Simulation summary

| Crystal | Symmetry | Functional | Remark | Theoretical band gap [eV] |
|---|---|---|---|---|
| triclinic BaSrTaNbO7 | P1, triclinic | PBEsol | doubtful: it relaxed to a cell whose proportions differ from the given one's by over 8% | 4.05 |
| rhombohedral SrNa6F8 | R-3, rhombohedral | HSE06 | - | 7.70 |
| cubic ordered Mg0.5Cd0.5In2O4 | F-43m, cubic | LDA | - | 1.34 |
| tetragonal ordered Ti0.5Zr1.5Pd | P4mm, tetragonal | r2SCAN | - | 0.00 |